{"formula": "KFe2IO6", "sg": "R3", "xc": "r2SCAN+rVV10", "magnetization M [μ_B/atom]": 0.00}
{"formula": "Mn3Ga", "sg": "Fm-3m", "xc": "vdW-DF-cx", "remark": "not the ground state", "magnetization M [μ_B/atom]": 1.65, "experiment": "Mn3Ga (cubic D0_3, Fm-3m): saturation moment per atom = 0.133 μB (film, 300 K, on V-buffered MgO, possible atomic disorder)"}
{"formula": "CoPd7", "sg": "Fm-3m", "xc": "PBEsol+SOC", "remark": "doubtful", "magnetization M [μ_B/atom]": 0.49}
{"formula": "TiFeIrZn", "sg": "F-43m", "xc": "DFT-LDA", "magnetization M [μ_B/atom]": 0.18}
{"formula": "Hf2TiMnAl3", "sg": "P6mm", "case": "-1% [11-20] uniaxial strain", "xc": "r²SCAN", "remark": "doubtful", "magnetization M [μ_B/atom]": 0.31}
{"formula": "Hf2TaVS4Se4", "sg": "C2/m", "xc": "rVV10", "magnetization M [μ_B/atom]": 0.16}
{"formula": "MoRu", "sg": "Pm-3m", "xc": "HSE", "remark": "doubtful", "magnetization M [μ_B/atom]": 0.72}
{"formula": "Cs2NiPdCoS4", "sg": "C2/m", "xc": "LDA+U", "magnetization M [μ_B/atom]": 0.24}